DFT results

With CHGNet 0.3.0 (machine-learned potential), we obtain for hcp elemental tin (No. 194) (remark: doubtful: it relaxed to a cell whose proportions differ from the given one's by over 8%) a ΔE vs. the cubic diamond phase of -108.5 meV/atom.